First-principles data

crystal; symmetry; system; functional; remark; result
hexagonal BiCuSr; P63/mmc, #194; Co at the Cu position (Co_Cu), 1 of 8 replaced; MACE-MPA-0 (machine-learned potential); -; substitution energy 0.98 eV
orthorhombic InNbTi2; Cmcm, #63; -; PBEsol; -; lowest optical phonon at the zone centre (negative if imaginary) 72.86 cm⁻¹
(11-20) rhombohedral In4ZnP4S surface; R3m, #160; 8.2-Å-thick slab; r2SCAN; -; ionization energy 5.50 eV
NbZr2; -; (100)-oriented slab, ca. 8 Å thick; HSE06; -; work function 3.22 eV
(0 0 1) orthorhombic FeCa3N3 surface; Cmcm, #63; 12.4-Å-thick slab; vdW-DF-cx; -; "density of states within about 0.2 eV of the Fermi level 0.402 states/eV per atom; spin polarisation near the Fermi level 8.41 %; largest spin moment on one atom 1.668 μB"
monoclinic Ga3In4As4Sb3; Cm, #8; neutral As self-interstitial (As_i), pure-element reservoirs, 42-atom supercell; PBEsol; doubtful: the cell, or its vacuum, may be too small for this result; formation energy 1.78 eV
orthorhombic PtWTa2; Ama2, #40; -; EAM (force field); -; volume 17.5 Å³/atom
Sc8AsP3Sb4; I4/mmm; -; PBEsol; -; "longitudinal speed of sound in a polycrystal 5.476 km/s; transverse speed of sound in a polycrystal 3.107 km/s; elastic Debye temperature 369.4 K"